Computed values

HfPtAl (P-62c), (10-10) surface, ending in Hf over Hf and 2 Pt by r²SCAN -> shift of the outer Hf atoms toward the vacuum, relative to the slab midplane -0.27 Å
CsCl-type IrGa(1 0 0) surface, top layer a half layer of Ga, then Ir by r²SCAN -> shift of the outer Ga atoms toward the vacuum, relative to the slab midplane -0.24 Å
Ba3S4I2 (C2/c), (001) surface, ending in half a plane of S over I, S, 3 Ba, S, I and 2 S by r²SCAN+rVV10 -> shift of the outer S atoms toward the vacuum, relative to the slab midplane -0.60 Å
inverse spinel NiGa₂O₄(0 0 1) surface (Imma, orthorhombic), top layer a half layer of Ga₂O₄, then Ga by r²SCAN+U -> shift of the outer Ga atoms toward the vacuum, relative to the slab midplane -0.46 Å, shift of the outer O atoms toward the vacuum, relative to the slab midplane 0.20 Å
CaMn₂P₂(101̄1) surface (P3̄m1, trigonal), top layer Mn, then P by r²SCAN -> shift of the outer Mn atoms toward the vacuum, relative to the slab midplane -0.27 Å
Ag₃VSe₂S₂(1 1 0) surface (Cmm2, orthorhombic), top layer a half layer of Ag, then Se by r²SCAN+rVV10 -> shift of the outer Ag atoms toward the vacuum, relative to the slab midplane -0.22 Å
Li₅In₄(0001) surface (P3̄m1, trigonal), top layer Li, then In by r²SCAN -> shift of the outer Li atoms toward the vacuum, relative to the slab midplane -0.12 Å
Ba₃Al₂Si₂(0 1 3) surface (Immm, orthorhombic), top layer Ba, then Al by r²SCAN -> shift of the outer Ba atoms toward the vacuum, relative to the slab midplane -0.16 Å
Ca₂ScWO₆(1 0 1̄) surface (P2₁/c, monoclinic), top layer O, then O and O by r²SCAN+U -> shift of the outer O atoms toward the vacuum, relative to the slab midplane -0.28 Å
Sr₂SnGe(1 0 0) surface (P2₁/m, monoclinic), top layer Sn, then Sr by r²SCAN -> shift of the outer Sn atoms toward the vacuum, relative to the slab midplane -0.02 Å
Tm₂OS₂(1 0 2̄) surface (P2₁/c, monoclinic), top layer S, then Tm by r²SCAN -> shift of the outer S atoms toward the vacuum, relative to the slab midplane -0.09 Å
olivine-type CaYGaO₄(0 1 0) surface, top layer a half layer of Ca, then O by r²SCAN -> shift of the outer Ca atoms toward the vacuum, relative to the slab midplane -0.17 Å
Ba3GeO (Pnma), (001) surface, ending in 2 Ba over Ba by r²SCAN+rVV10 -> shift of the outer Ba atoms toward the vacuum, relative to the slab midplane -0.23 Å
EuAuSb(101̄0) surface (P6₃/mmc, hexagonal), top layer a half layer of Eu, then AuSb by r²SCAN+rVV10 -> shift of the outer Eu atoms toward the vacuum, relative to the slab midplane -0.34 Å
IOF₃(0 1 1) surface (P2₁2₁2₁, orthorhombic), top layer F, then F and F by r²SCAN+rVV10 -> shift of the outer F atoms toward the vacuum, relative to the slab midplane 0.10 Å
CoNi₃(101̄4) surface (R3̄m, rhombohedral), top layer CoNi₃, then CoNi₃ by r²SCAN -> shift of the outer Ni atoms toward the vacuum, relative to the slab midplane -0.02 Å, shift of the outer Co atoms toward the vacuum, relative to the slab midplane -0.06 Å
cuprite Cu₂O(1 1 0) surface, top layer a half layer of Cu, then CuO by r²SCAN -> shift of the outer Cu atoms toward the vacuum, relative to the slab midplane -0.95 Å
BaCe2ZnS5 (I4/mcm), (101) surface, ending in half a plane of S over S and Ce by r²SCAN -> shift of the outer S atoms toward the vacuum, relative to the slab midplane 0.01 Å
Mg2CdZn2Te5 (I-4m2), (1110) surface, ending in Mg2CdZn2Te5 over Mg2CdZn2Te5 by r²SCAN+rVV10 -> shift of the outer Te atoms toward the vacuum, relative to the slab midplane 0.19 Å, shift of the outer Mg atoms toward the vacuum, relative to the slab midplane -0.48 Å, shift of the outer Zn atoms toward the vacuum, relative to the slab midplane -0.60 Å, shift of the outer Cd atoms toward the vacuum, relative to the slab midplane -0.54 Å
La₃MnFeS₇(101̄0) surface (P6₃, hexagonal), top layer S, then S and La by r²SCAN -> shift of the outer S atoms toward the vacuum, relative to the slab midplane -0.17 Å
La6SiP4 (Cmcm), (001) surface, ending in half a plane of LaSi over La by r²SCAN+rVV10 -> shift of the outer La atoms toward the vacuum, relative to the slab midplane -0.05 Å, shift of the outer Si atoms toward the vacuum, relative to the slab midplane -0.72 Å
Sc₅Sn₃(101̄0) surface (P6₃/mcm, hexagonal), top layer Sn, then Sc by r²SCAN -> shift of the outer Sn atoms toward the vacuum, relative to the slab midplane 0.05 Å
LiYbCu₂P₂(101̄0) surface (P3̄m1, trigonal), top layer a half layer of LiYb, then CuP by r²SCAN -> shift of the outer Li atoms toward the vacuum, relative to the slab midplane -0.34 Å, shift of the outer Yb atoms toward the vacuum, relative to the slab midplane -0.23 Å
NaAlF₄(1 0 0) surface (Cmcm, orthorhombic), top layer NaAlF₄, then NaAlF₄ by r²SCAN -> shift of the outer Al atoms toward the vacuum, relative to the slab midplane -0.12 Å, shift of the outer Na atoms toward the vacuum, relative to the slab midplane -0.15 Å
V₃(P₂S₆)₂(1 0 1) surface (C2, monoclinic), top layer 2 P, then 2 S by r²SCAN+rVV10 -> shift of the outer P atoms toward the vacuum, relative to the slab midplane 0.35 Å
SrAu₂Sn₂(0 0 1) surface (P4/nmm, tetragonal), top layer a half layer of Au, then Sn by r²SCAN -> shift of the outer Au atoms toward the vacuum, relative to the slab midplane -0.63 Å
ScAgInSn(1 1 1) surface (Pmmm, orthorhombic), top layer ScAgInSn, then ScAgInSn by r²SCAN -> shift of the outer In atoms toward the vacuum, relative to the slab midplane 0.22 Å, shift of the outer Sc atoms toward the vacuum, relative to the slab midplane -0.14 Å, shift of the outer Ag atoms toward the vacuum, relative to the slab midplane -0.01 Å, shift of the outer Sn atoms toward the vacuum, relative to the slab midplane 0.15 Å
AuCu3-type YPt₃(1 1 1) surface, top layer YPt₃, then YPt₃ by r²SCAN -> shift of the outer Pt atoms toward the vacuum, relative to the slab midplane -0.07 Å, shift of the outer Y atoms toward the vacuum, relative to the slab midplane 0.13 Å
K₂FeP₂O₇(1 0 1) surface (P4̄2₁m, tetragonal), top layer a half layer of O, then K, a half layer of O and PO by r²SCAN+U -> shift of the outer O atoms toward the vacuum, relative to the slab midplane -0.14 Å
Ba₈NiPdAu₂(0 1 0) surface (P2/m, monoclinic), top layer a half layer of Ba₂Pd, then Ba₂Au by r²SCAN -> shift of the outer Ba atoms toward the vacuum, relative to the slab midplane -0.13 Å, shift of the outer Pd atoms toward the vacuum, relative to the slab midplane -0.42 Å
VIrGe(1 1 0) surface (F4̄3m, cubic), top layer VIrGe, then VIrGe by r²SCAN -> shift of the outer V atoms toward the vacuum, relative to the slab midplane -0.08 Å, shift of the outer Ir atoms toward the vacuum, relative to the slab midplane -0.12 Å, shift of the outer Ge atoms toward the vacuum, relative to the slab midplane 0.09 Å
vacancy-ordered double perovskite Cs₂SnI₆(1 1 1) surface, top layer CsI₃, then Sn by r²SCAN+rVV10 -> shift of the outer I atoms toward the vacuum, relative to the slab midplane 0.01 Å, shift of the outer Cs atoms toward the vacuum, relative to the slab midplane -0.25 Å